{"compound": "reaction MoCp(CO)2(NO)* + O* → Mo(CO)2(NO)* + cyclo[CH(O)CHCHCHCH]* on Mo(321)", "method": "harmonic transition-state theory on rev-vdW-DF2", "remark": "this method missed its lab check on barriers; only an estimate, as no saddle converged", "log10 of the forward rate constant in s⁻¹ (200 °C, per site at unit coverages)": -50.5, "log10 of the forward rate constant in s⁻¹ (300 °C, per site at unit coverages)": -38.9, "log10 of the forward rate constant in s⁻¹ (400 °C, per site at unit coverages)": -30.8, "log10 of the backward rate constant in s⁻¹ (300 °C, per site at unit coverages)": -29.3}
{"compound": "dissociation step *CH2NH → *CH2 + *NH on the (100) facet of CoSi terminated by both Co and Si", "method": "harmonic transition-state theory on rev-vdW-DF2", "remark": "this method missed its lab check on barriers", "log10 of the forward rate constant in s⁻¹ (200 °C)": -0.9, "log10 of the forward rate constant in s⁻¹ (300 °C)": 1.6, "log10 of the forward rate constant in s⁻¹ (400 °C)": 3.4, "log10 of the backward rate constant in s⁻¹ (300 °C, per site at unit coverages)": 3.4, "log10 of the reaction probability per collision from the gas (300 °C)": -0.1}
{"compound": "the reaction Al(CH3)3F* → Al(CH3)2F* + CH3* on Rh(111)", "method": "harmonic transition-state theory on RPBE//rev-vdW-DF2", "remark": "a bond is so stretched that an adsorbate may be little more than its pieces; a pose with a barely broken bond is lower; the path may not begin at the reactant's pose; DFT didn't follow the whole path", "log10 of the forward rate constant in s⁻¹ (200 °C)": 7.4, "log10 of the forward rate constant in s⁻¹ (300 °C)": 8.0, "log10 of the forward rate constant in s⁻¹ (400 °C)": 8.5}
{"compound": "dissociation of Al(CH3CH(CH2)CH3)3I* into Al(CH3CH(CH2)CH3)2I* and CH3CH(CH2)CH3* on Al-terminated Al3Ti(110)", "method": "harmonic transition-state theory on rev-vdW-DF2", "remark": "this method missed its lab check on barriers", "log10 of the forward rate constant in s⁻¹ (200 °C)": 2.2, "log10 of the forward rate constant in s⁻¹ (300 °C)": 3.9, "log10 of the forward rate constant in s⁻¹ (400 °C)": 5.0, "log10 of the backward rate constant in s⁻¹ (300 °C, per site at unit coverages)": 1.0}
{"compound": "the reaction Ru(dmbd)* → Ru* + dmbd* on Ru/Si-terminated CsCl-type RuSi(110)", "system": "dmbd: 2,3-dimethylbutadiene", "method": "harmonic transition-state theory on rev-vdW-DF2", "remark": "this method missed its lab check on barriers; the barrier may be too low, as DFT didn't follow the whole path; DFT didn't follow the whole path; the saddle is mainly another motion than the bond's breaking", "log10 of the forward rate constant in s⁻¹ (200 °C)": -7.4, "log10 of the forward rate constant in s⁻¹ (300 °C)": -3.8, "log10 of the forward rate constant in s⁻¹ (400 °C)": -1.3, "log10 of the backward rate constant in s⁻¹ (300 °C, per site at unit coverages)": 7.0}
{"compound": "formation of Mo(NH2)* and Cl* from Mo(NH2)Cl* on the Mo/N-terminated β-Mo2N(001) slab", "method": "harmonic transition-state theory on rev-vdW-DF2", "remark": "this method missed its lab check on barriers; the program warned about an electronic state", "log10 of the forward rate constant in s⁻¹ (200 °C)": 5.2, "log10 of the forward rate constant in s⁻¹ (300 °C)": 6.6, "log10 of the forward rate constant in s⁻¹ (400 °C)": 7.5}
{"compound": "SiBr3_ads → SiBr2_ads + Br_ads on silicon-terminated TaSi2(10-12)", "method": "harmonic transition-state theory on r²SCAN+rVV10//rev-vdW-DF2", "remark": "the same calculation in rev-vdW-DF2 missed its lab check on barriers", "log10 of the forward rate constant in s⁻¹ (200 °C)": 10.8, "log10 of the forward rate constant in s⁻¹ (300 °C)": 11.1, "log10 of the forward rate constant in s⁻¹ (400 °C)": 11.3, "log10 of the backward rate constant in s⁻¹ (300 °C, per site at unit coverages)": 7.7}
{"compound": "the reaction CH3N(CH3)CHC(CH2)O* → CH3N(CH2)CHC(CH2)O* + H* on Ni-terminated δ-Ni2Si(100) (axes b < a < c)", "method": "harmonic transition-state theory on rev-vdW-DF2", "remark": "this method missed its lab check on barriers", "log10 of the forward rate constant in s⁻¹ (200 °C)": 3.8, "log10 of the forward rate constant in s⁻¹ (300 °C)": 5.5, "log10 of the forward rate constant in s⁻¹ (400 °C)": 6.6, "log10 of the backward rate constant in s⁻¹ (300 °C, per site at unit coverages)": 7.4}